First-principles data

NiAg2O3 (P-3m1, trigonal)
functional: r2SCAN+U
EFG tensor eigenvalue V_zz for Ag: -2.92 ×10²¹ V/m²
asymmetry parameter η of the Ag EFG tensor: 0.00
EFG tensor eigenvalue V_zz for Ni: -0.50 ×10²¹ V/m²
asymmetry parameter η of the Ni EFG tensor: 0.00
magnitude of e²qQ/h at the Ni site: 1.96 MHz
highest NQR transition frequency for Ni: 0.982 MHz

K2RhF6 (P-3m1)
functional: r2SCAN meta-GGA
EFG tensor eigenvalue V_zz for F: 16.5 ×10²¹ V/m²
asymmetry parameter η of the F EFG tensor: 0.20